DFT results

Within PBE, L10 PdZn (101) (slab thickness = 17.7 Å) is found to have a mean distance to the nearest neighbour of 2.644 Å, a distance between the film's outermost nuclei of 15.68 Å and a shortest distance between two atoms of 2.590 Å. Within PBEsol, F6 Li2 Pt1 (001) (P4₂/mnm) (slab thickness = 9.2 Å) is found to have a mean distance to the nearest neighbour of 1.933 Å, a distance between the film's outermost nuclei of 7.526 Å and a shortest distance between two atoms of 1.875 Å. Within PBE, ordered LiCl₀.₇₅Br₀.₂₅ (112̄0) (R3̄m) (slab thickness = 3.7 Å) is found to have a mean distance to the nearest neighbour of 2.311 Å, a distance between the film's outermost nuclei of 2.416 Å and a shortest distance between two atoms of 2.282 Å. Within PBEsol, Bi1 Li1 Se1 Te1 (100) (Pmn2₁) (slab thickness = 4.5 Å) is found to have a mean distance to the nearest neighbour of 2.751 Å, a distance between the film's outermost nuclei of 3.784 Å and a shortest distance between two atoms of 2.541 Å. The (010) surface of InI (Cmcm) (18.7 Å film) was studied in PBEsol, where its mean distance to the nearest neighbour equals 3.197 Å, its distance between the film's outermost nuclei equals 16.11 Å and its shortest distance between two atoms equals 3.168 Å. Within PBE, the (001) surface of MnP-type NiSi (Pnma) (5.6 Å film) is found to have a mean distance to the nearest neighbour of 2.256 Å, a distance between the film's outermost nuclei of 4.175 Å and a shortest distance between two atoms of 2.239 Å. Ga1 N1 (101̄0) (slab thickness = 11.2 Å) was studied in PBE, where its mean distance to the nearest neighbour equals 1.911 Å, its distance between the film's outermost nuclei equals 9.269 Å and its shortest distance between two atoms equals 1.829 Å. Within PBE, Rh1 Ru3 (001) (Cmcm) (slab thickness = 4.3 Å) is found to have a mean distance to the nearest neighbour of 2.532 Å, a distance between the film's outermost nuclei of 2.110 Å and a shortest distance between two atoms of 2.504 Å.